GGA-PBEsol gives substitutional Se at the Σ5(210)[001] symmetric tilt grain boundary in fcc Cu (0 K tensile test normal to the GB at fixed cross section, one Se solute per 0.14 nm² of GB, bicrystal model with 30 sites, 3.6 Å smallest width and 12 Å GB spacing, elongation relative to the clean bicrystal, tension positive) (remark: not fully relaxed; a rearranged structure's, as it has already given way in part) a normal stress (at 11.25% strain) of 5.9 GPa, a normal stress (at 12% strain) of 5.2 GPa, a normal stress (at 19.5% strain) of 3.9 GPa and a normal stress (at 21% strain) of 6.8 GPa.